{"compound": "orthorhombic AuCd7Sb16", "space_group": "I222", "method": "r2SCAN+rVV10", "heat of formation [eV per atom]": 0.00}
{"compound": "monoclinic AgGaGe2Se6", "space_group": "Cc", "method": "r2SCAN+rVV10", "heat of formation [eV per atom]": -0.38}
{"compound": "rhombohedral N2Zr3(10-10) surface", "space_group": "R-3c", "method": "DFT-PBEsol", "surface energy γ [J/m2]": 2.45}
{"compound": "orthorhombic InTh2Zn2(010) surface", "space_group": "Cmmm", "method": "DFT (r2SCAN)", "surface energy γ [J/m2]": 1.22}
{"compound": "hexagonal Ge3Zr5(0001) surface", "space_group": "P63/mcm", "method": "DFT (r2SCAN)", "remark": "on the ZrGe side of (0001), with the saddle 0.21 eV below the gas", "DFT-r2SCAN reaction barrier for H2 dissociation starting from the free molecule and clean surface [eV]": 0}
{"compound": "monoclinic Ba3Ga3N5", "space_group": "C2/c", "method": "DFT (r2SCAN)", "magnetic moment per atom [μ_B/atom]": 0.00}
{"compound": "orthorhombic Ca2Cu3Ge5(101) surface", "space_group": "Ibam", "method": "RPBE", "energy of adsorption of COOH (GGA-RPBE) [eV]": -0.73, "energy of adsorption of HCOO (GGA-RPBE) [eV]": -1.57, "RPBE adsorption energy difference (COOH minus HCOO) [eV]": 0.842}
{"compound": "orthorhombic Cr11Si24W", "space_group": "F222", "method": "r2SCANh", "density [g/cc]": 5.68, "formation energy with respect to competing phases [meV atom⁻¹]": 45}
{"compound": "ScHfN2", "space_group": "R-3m", "method": "DFT (r2SCAN)", "cell volume per atom [Å3/atom]": 11.4}
{"compound": "VIn31Sn16Se16", "space_group": "P2", "method": "r2SCAN+rVV10", "density [g/cc]": 5.44, "formation energy with respect to competing phases [meV atom⁻¹]": 81, "cohesion energy [eV per atom]": 3.17, "DOS at the Fermi level [per eV per atom]": 0.00}
{"compound": "zinc-blende BePo(110) surface", "space_group": "F-43m", "method": "RPBE", "RPBE-calculated hydrogen adsorption energy ΔE_H* [eV]": 0.76}
{"compound": "triclinic Ag8Hg3NbSe16Sn4(100) surface", "space_group": "P1", "method": "r2SCAN+rVV10", "surface energy γ [J/m2]": 0.25}